nickel disilicide [Fm-3m], Cu interstitial defect by r2SCAN + defect scattering theory (remark: not checked against measurements; the real crystal may never be dilute in its defects; may not be converged with the cell's size) => residual resistivity per atomic percent in the dilute limit 3.87 μΩ cm per at.%
nickel monoaluminide [Pm-3m], Pt substituting for Ni by RPBE + defect scattering theory (remark: not checked against measurements; spin-orbit coupling would change it) => residual resistivity per atomic percent in the dilute limit 0.826 μΩ cm per at.%
RuAl [Pm-3m], F on Al's site by r2SCAN + defect scattering theory (remark: not checked against measurements) => residual resistivity per atomic percent in the dilute limit 5.93 μΩ cm per at.%
ditantalum silicide [I4/mcm], Cl substituting for Ta in an off-center position by LAK + defect scattering theory (remark: not checked against measurements; spin-orbit coupling would change it) => orientationally averaged specific residual resistivity (dilute limit) 59.4 μΩ cm per at.%